Calculated properties

- cyclo[CH2CH2CH2CH2CH] surface species on molybdenum (321): rev-vdW-DF2 Bader charge on the adsorbate (net) -0.43 e, ΔΦ upon adsorption (1 adsorbate per 1.11 nm²) -0.58 eV, upper end of the adsorbate's harmonic vibrational spectrum 3001 cm⁻¹
- neutral Mn atom interacting with a neutral Ga atom in vacuum, lowest electronic state found: scalar-relativistic r2SCAN energy of the HOMO with the atoms 0.6 Å apart -4.96 eV, energy of the HOMO with the atoms 0.7 Å apart -4.86 eV, energy of the HOMO with the atoms 0.8 Å apart -4.53 eV, energy of the HOMO with the atoms 0.9 Å apart -4.36 eV, energy of the HOMO with the atoms 1 Å apart -4.21 eV, energy of the HOMO with the atoms 1.1 Å apart -4.12 eV
- gas-phase dissociative ionization e⁻ + GeMe(NH2)3 → Ge(NH2)3⁺ + CH3 + 2 e⁻: PBE0-D3(BJ)//ωB97X-D3(BJ) (remark: not checked against measurements) thermochemical threshold Eth(0 K) 9.28 eV
- formation of MoNBr* and HBr* from Mo(HBr)NBr* on the Mo/N-terminated (001) facet of β-phase Mo2N: harmonic transition-state theory on r2SCAN+rVV10//rev-vdW-DF2 (remark: the same calculation in rev-vdW-DF2 missed its lab check on barriers) log10 kf(200 °C) in s⁻¹ 10.1, log10 kf(300 °C) in s⁻¹ 10.5, log10 kf(400 °C) in s⁻¹ 10.8, log10 of the reverse reaction rate per site in s⁻¹ at unit coverages and 300 °C 8.7
- clean GaN(0001)-2×2 with Ga adatoms, reaction CH4(g) → CH3* + H* (dissociative adsorption; CH3 goes to the Ga rest atom and H to the Ga adatom) at an adatom and the nearest rest atom (bare Ga and bare Ga), 1.05 nm² cell: HSE06-D3(BJ)//r2SCAN+rVV10 (remark: not checked against measurements) adsorption energy before reaction, E(adsorbed) − E(separated) -0.25 eV, reaction energy relative to the separated reactants -0.97 eV
- CH3CHCHCH2(ads) → CH2CHCHCH2(ads) + H(ads) on the Ir(111) surface: RPBE//rev-vdW-DF2 (remark: not checked against measurements) surface reaction energy ΔE, each adsorbate in its own cell 0.00 eV
- monoclinic HfO2 in P21/c, interstitial Ta, net spin 1 μB at charge +4 and 0 μB at charge +3: r2SCAN meta-GGA (remark: the spin is unsure; such values missed their lab check) Franck–Condon energy EFC in final charge state +4, from the ground-state geometry of initial charge state +3 0.75 eV, Huang-Rhys parameter for charge state +4, from the relaxed geometry of charge state +3 17, ħΩ (charge +4, +4/+3 configuration coordinate) 34 meV, Franck–Condon energy EFC in final charge state +3, from the ground-state geometry of initial charge state +4 0.72 eV, Huang-Rhys parameter for charge state +3, from the relaxed geometry of charge state +4 17, ħΩ (charge +3, +4/+3 configuration coordinate) 33 meV
- AlN(0001) with a 3:4 ratio of adsorbed F to top-layer Al, surface F atom (bonded to 2 Al; 0.5 Å below the surface's top heavy atom; one of 6 alike): r2SCAN+rVV10 (remark: the slab has an unscreened polarization field) shortest F–Al bond length 1.84 Å, maximum F–Al bond length 2.12 Å
- gaseous Al(acac)3, name: tris(acetylacetonato)aluminium: ωB97M-V//ωB97X-D3(BJ) positive-ion energy change on relaxing from the neutral's geometry -0.54 eV
- SnCl2⁻ formation through loss of neutral C2H4 in DEA to gaseous SnCl2(C2H4): B2GP-PLYP-D3(BJ)//ωB97X-D3(BJ) (remark: not checked against measurements) thermochemical threshold Eth(0 K) -1.19 eV
- bare amorphous InGaZnO4, surface Zn atom (bonded to 3 O; 1.4 Å below the adsorbate-free surface's top heavy atom) beside reacted H2O (split into OH (on Ga and In) and H (on O)), coverage 0.86 per nm²: HSE06 ΔSCF on r2SCAN+rVV10 geometries (remark: its lab check passed, but had no case like this; one small patch, and a learned potential made the glass; its calibration, in a metal, may not carry over; other products may be lower) BE(Zn 2p3/2) relative to E_vac of the surface prior to adsorption (single-line experimental calibration) 1028.37 eV
- bare TiN(100), reaction phenol → OPh* + H* (by O-H scission, with the H going to the surface's N), 1.16 nm² cell: RPBE//r2SCAN+rVV10 (remark: r2SCAN+rVV10 missed its lab check on barriers) reaction barrier from the adsorbed state 0.21 eV, apparent activation energy relative to the separated reactants 0.56 eV
- Si(110), with one H on each top Si atom, band of the Si-H stretch of SiH bonded to three Si (4 modes per cell) at the reacting site after the step Si-H* + MoO2Cl2 → Si-MoO2Cl* + HCl, 1.3 nm² cell: rev-vdW-DF2 (remark: the product may have lower forms) intensity-weighted centroid of the harmonic frequencies 2094 cm⁻¹
- N atom transfer from adsorbed CH2C(C)N to the Al-terminated Al3Ta(110) surface, leaving CH2CC*: harmonic transition-state theory on r2SCAN+rVV10//rev-vdW-DF2 (remark: the same calculation in rev-vdW-DF2 missed its lab check on barriers) log10 kf(200 °C) in s⁻¹ -0.8, log10 kf(300 °C) in s⁻¹ 1.8, log10 kf(400 °C) in s⁻¹ 3.6, log10 of the reverse reaction rate per site in s⁻¹ at unit coverages and 300 °C 4.7
- aqueous cleavage of the Hf-O bond of HfF3-OSi(OH)3 (a cluster model of a silicate of Hf) by acid hydrolysis with H3O⁺, 3 further explicit waters, etchant at 1 mol/L, hydrolysis: LC-ωPBE-D3(BJ)/SMD//B3LYP-D4 (remark: this method missed its lab check; includes the metal's uptake of water; the metal may hold too few waters; forms with a further bridge, which can be much lower, were left out) complexation free energy at 25 °C (reactant complex minus separated reactants) -49.0 kJ mol⁻¹, free energy change from the separate reactants to the Hf-O bond-breaking transition state at 25 °C -17.8 kJ mol⁻¹, relative free energy of the product complex (PC) at 25 °C, with the sum of the isolated reactants set to zero -56.5 kJ mol⁻¹
- Mg/Ta co-substituted anatase TiO2 with 4 Mg and 8 Ta on the Ti sublattice per 12 f.u., lowest arrangement found, stress-free, space group P-1, the ideal anatase cell's axes a ≤ b: r2SCAN+rVV10 (remark: not checked against measurements) a-axis length 3.880 Å, b 3.894 Å, c lattice parameter 9.952 Å, V/f.u. 37.59 Å^3, largest deviation of α, β or γ from 90° 0.4 °
- the reaction (CH3)3CN* → CH3C(CH2)(CH3)N* + H* on Si-terminated tetragonal MoSi2(112): harmonic transition-state theory on RPBE//rev-vdW-DF2 (remark: the surface itself rearranges) log10 of the reverse reaction rate per site in s⁻¹ at unit coverages and 300 °C -5.8
- TiSi in Pnma, free-standing 0.45 nm diameter [010] nanowire, 4 atoms per repeat, as Ti2Si2, 300 K, current along the wire: RPBE on rescaled r2SCAN geometries (remark: not checked against measurements; a lower magnetic state may have been missed) ballistic conductance at E − EF = -0.2 eV 2.24 G₀, ballistic conductance at E − EF = -0.1 eV 1.82 G₀, ballistic conductance at E − EF = +0.1 eV 1.90 G₀, ballistic conductance at E − EF = +0.2 eV 2.00 G₀
- PtBi2 in Pbca, r2SCAN structure, axes a < b < c: r2SCAN + SOC (remark: without dispersion, so weakly bound layers or chains may lie too far apart) Sharvin conductance per unit area through the (111) plane 0.106 ×10¹⁵ S/m²
- aqueous cleavage of the Si-C bond of SiF-CH2 at a corner of the cage Si4(CH2)6, whose other corners bear H (a cluster model of SiC) by water, 3 further explicit waters, in pure water, associative path: ωB97M-V/SMD//B3LYP-D4 (remark: this method missed its lab check) complexation free energy at 25 °C (reactant complex minus separated reactants) 21.7 kJ mol⁻¹, relative Gibbs energy of TS1 (Si-O formation, 25 °C, separated reactants taken as zero) 124.5 kJ mol⁻¹, Gibbs free energy of the first intermediate (adduct) relative to the separated reactants at 25 °C 115.1 kJ mol⁻¹, Gibbs energy ΔG of the 2nd intermediate (addition complex) relative to the infinitely separated reactants at 25 °C 151.3 kJ mol⁻¹, Gibbs energy of the third transition state relative to the separated reactants (Si-C breaks and H transfer, 25 °C) 190.1 kJ/mol, relative free energy of the product complex (PC) at 25 °C, with the sum of the isolated reactants set to zero -57.5 kJ mol⁻¹
- Ti2N in P42/mnm, silver at the titanium position (Ag_{Ti}): PBEsol on r2SCAN geometries (remark: not checked against measurements) defect formation energy of dissolved Ag, chemical potentials fixed by bulk Ag and bulk Ti 4.17 eV
- bare NiSi(010), in the setting Pnma, whose b is the shortest axis, surface Si atom (bonded to 4 Ni and Si, and to N and Si of the adsorbate; 0.1 Å above the adsorbate-free surface's top heavy atom) beside intact adsorbed SiH3(NiPr2), coverage 0.89 per nm²: r2SCAN ΔSCF on r2SCAN+rVV10 geometries (remark: its lab check passed, but had no case like this; the thin slab distorts; the surface is metastable, as it has a lower form) Si 2p3/2 XPS peak position on a Fermi-referenced binding-energy scale calibrated with one measured line 100.14 eV, Si 2p3/2 binding energy shift relative to the substrate peak 0.57 eV, initial-state term of ΔEB(Si 2p3/2) relative to the substrate line 0.69 eV, final-state relaxation term in BE(Si 2p3/2) − BE(substrate Si 2p3/2) -0.12 eV
- α-Al2O3 in R-3c, germanium–vacancy defect pair (Ge_{Al}–V_{O}), charge 0, spin 1/2, about C1 symmetry: HSE06 hybrid DFT combined contribution of all aluminum atoms to the net spin magnetisation 0.35 electrons, combined contribution of all germanium atoms to the net spin magnetisation 0.26 electrons, combined contribution of all oxygen atoms to the net spin magnetisation 0.39 electrons
- methylated a-SiO2 (SiOCH model, 2.8 Si-CH3/nm², 1.4 OH/nm²) after the reaction O-H* + MoF6 → O-MoF5* + HF, reaction MoF5* + H2 → MoHF4* + HF, 1.45 nm² cell: r2SCAN+rVV10 (remark: one patch of a glass that a learned potential made; the slab may have a lower form) Bader partial charge on the reacting Mo atom in the transition-state structure 3.04 e, Bader partial charge on the reacting F atom in the transition-state structure -0.64 e